Computed values

Task: estimate the DFT-LDA result for NbN [P6_3mc] (remark: doubtful: it includes the strain energy of another functional's geometry).
Answer: total energy with respect to the P63/mmc structure (form 1) 291.5 meV/atom